First-principles data

When one H2 molecule on free-standing pristine monolayer 1H-WS2 is calculated with RPBE-D3(0) on r2SCAN+rVV10 geometries (remark: r2SCAN+rVV10 missed its lab check on the few such cases measured; assumes that the spin changes freely; the gas bonds to the opening on its way, and may stay there; the molecule splits and forms again on the way; partly strain, at r2SCAN+rVV10's lattice constant), the through-plane migration barrier (physisorbed state → TS) is 5.35 eV.